Calculated properties

SG4 gives a (100) film of AuCu2Zn (about 8 Å thick, with Pd for the outermost Au) a work function Φ of 4.48 eV. DFT-PBEsol predicts that the (10-11) surface of Ti6Ni7 in R-3m (8.1 Å film) has a surface energy γ of 2.61 J m⁻². vdW-DF-cx gives a neutral V_Rb center in CuF₅Rb₂ in P4/mmm (vs. pure elements, 32 atoms/cell) (remark: doubtful: it includes the strain energy of another functional's geometry) a defect formation enthalpy ΔH_f of 6.67 eV. DFT-PBEsol predicts that the (110) facet of B₂Ta in I4₁/amd (thickness t = 11.2 Å) has a surface energy γ of 2.12 J m⁻².